DFT results

With DFT-LDA, we obtain for WMo2ReSe8 (space group P-6m2) a magnetization M of 0.0 μB/atom.
Calculations on ilmenite TiFeO3 (space group R-3) ([1-100]–[0001] shear strain: +2.25%) with GGA-PBE yield a magnetization M of 0.8 μB/atom.
Calculations on alpha-MnTe ((0001)-plane biaxial strain: -2%) with GGA-PBEsol yield a magnetization M of 0.0 μB/atom.
Calculations on Fe4Co3Ni (space group I4/mmm) ((100)-plane biaxial strain: +2.4%) with GGA-PBE yield a magnetization M of 2.2 μB/atom.
Calculations on VO2(R) with GGA-PBEsol yield a magnetization M of 0.3 μB/atom.
With GGA-PBE, we obtain for MgFeO3 (space group R-3) ((0001) biaxial strain, ε∥ = +4.5%, ε⊥ = 0) a magnetization M of 0.4 μB/atom.
Calculations on Fe2Zn4GeSi (space group P-3m1) with GGA-PBE yield a magnetization M of 0.1 μB/atom.
With GGA-PBEsol, we obtain for MnCoPt6 (space group P4/mmm) ([001]–[100] shear strain: +6.75%) a magnetization M of 0.9 μB/atom.
With DFT-LDA, we obtain for Mn2SnMoO7 (space group Cm) ((001)-plane biaxial strain: +1%) a magnetization M of 0.9 μB/atom.
With GGA-PBEsol, we obtain for MnFe4Pt2Co3 (space group Pm) a magnetization M of 2.1 μB/atom.
With r2SCAN meta-GGA, we obtain for K2AuFeH6 (space group P4/mmm) a magnetization M of 0.3 μB/atom.
With WC, we obtain for RuCoPtNi (space group Pmmm) (remark: not the ground state) a magnetization M of 0.6 μB/atom.